Simulation summary

TaTi2Fe3Co3Si3 (Imm2) / TM (remark: doubtful: it includes the strain energy of another functional's geometry) / mixing energy relative to TiFeCoSi and TaFeCoSi in the F-43m structure 3.721 meV/atom